Computed values

A Sb substitutional on Ge (Sb_Ge) in rhombohedral Li2PbGeCl6 in R3 (1 in 4) was studied in HSE06 (remark: doubtful: it includes the strain energy of another functional's geometry), where its substitution energy equals 1.88 eV.

Within r2SCAN+D3(BJ)-ATM, an Ir substitutional on Al (Ir_Al) in double perovskite strontium aluminum niobate (1 in 4) is found to have a substitution energy of 6.93 eV.

Within r2SCAN, a Br substitutional on S (Br_S) in a sheet of TaSSe (1 in 12) is found to have a substitution energy of -0.46 eV.

Within PET-OMat-S (machine-learned potential), Hf substituting for Zr in ScZrPd6 in P4/mmm (1 in 4) is found to have a substitution energy of -0.20 eV.

Al substituting for Ge in SnGe3Te4 in R3m (1 in 12) was studied in r2SCAN, where its substitution energy equals -0.10 eV.

Cu substituting for Fe in TiNbFe4 in F-43m (1 in 16) was studied in r2SCAN (remark: doubtful), where its substitution energy equals 0.63 eV.

Within TM, a Hg substitutional on Ga (Hg_Ga) (site 4 of 6) in monoclinic Ga3AlN3As in Pm (1 in 12) (remark: doubtful: it includes the strain energy of another functional's geometry) is found to have a substitution energy of 1.26 eV.

Within vdW-DF-C09, Ag substituting for Na in NaH3PNO3 in P63 (1 in 6) (remark: doubtful: it includes the strain energy of another functional's geometry) is found to have a substitution energy of 3.81 eV.

Within r2SCAN, a Pt substitutional on Ge (Pt_Ge) in Heusler MnCo2Ge (1 in 8) is found to have a substitution energy of 1.11 eV.

Within r2SCAN+rVV10, a Cl substitutional on Se (Cl_Se) (site 4 of 5) in monoclinic Sn4Ge4S3Se5 in Pm (1 in 10) is found to have a substitution energy of 0.09 eV.

Within r2SCAN, a Se substitutional on Te (Se_Te) (site 1 of 2) in monoclinic tin telluride (Sn5Te6) in C2/m (1 in 18) is found to have a substitution energy of -0.26 eV.

A Ga substitutional on Si (Ga_Si) in tetragonal tungsten silicide (W2Si) in I4/mcm (1 in 8) was studied in r2SCAN, where its substitution energy equals 1.22 eV.

A Pb substitutional on In (Pb_In) in triclinic indium gallium antimonide (InGa5Sb6) in P1 (1 in 4) was studied in LDA (remark: doubtful: it includes the strain energy of another functional's geometry), where its substitution energy equals 0.80 eV.

Within PBEsol, a Cu substitutional on Zn (Cu_Zn) in pyrite-type zinc dioxide (1 in 16) is found to have a substitution energy of 2.00 eV.

Within r2SCAN, Ag substituting for Mo (11-fold site) in MoAl4 in Cm (1 in 6) is found to have a substitution energy of 1.55 eV.

Within LDA, a Ga substitutional on Al (Ga_Al) in rhombohedral intermetallic BaAl in R-3m (1 in 14) (remark: doubtful: it includes the strain energy of another functional's geometry) is found to have a substitution energy of -0.47 eV.

A Co substitutional on Fe (Co_Fe) in tetragonal iron gallium silicide (Fe2GaSi) in P4/mmm (1 in 16) was studied in r2SCAN (remark: doubtful), where its substitution energy equals -0.80 eV.

Sn substituting for In in InGa3Al2As6 in P1 (1 in 4) was studied in optB86b-vdW (remark: doubtful: it includes the strain energy of another functional's geometry), where its substitution energy equals 0.61 eV.

Within SevenNet-l3i5+D3(BJ) (machine-learned potential), a S substitutional on Se (S_Se) (site 3 of 4) in triclinic RbSb2Se4 in P-1 (1 in 24) (remark: doubtful: it relaxed to a cell whose proportions differ from the given one's by over 8%) is found to have a substitution energy of -0.25 eV.

Within PBEsol, a Mo substitutional on Nb (Mo_Nb) in cubic intermetallic NbFe4Rh in F-43m (1 in 4) (remark: doubtful) is found to have a substitution energy of 0.57 eV.

Within HSE06, a Li substitutional on Pd (Li_Pd) in tetragonal SrPd2GeP in I4mm (1 in 10) is found to have a substitution energy of 0.22 eV.

Within LDA, a P substitutional on Te (P_Te) (site 3 of 4) in trigonal CdHg5S2Te4 in P3m1 (1 in 12) (remark: doubtful: it includes the strain energy of another functional's geometry) is found to have a substitution energy of 0.73 eV.

Within PBEsol, a Sb substitutional on Pb (Sb_Pb) (next to 3 S and 3 Se) in monoclinic Pb5S2Se2Te in Cm (1 in 15) is found to have a substitution energy of 1.21 eV.

Al substituting for Sn (site 3 of 3) in Bi2Sn3As6 in Cm (1 in 9) was studied in PBEsol, where its substitution energy equals -0.01 eV.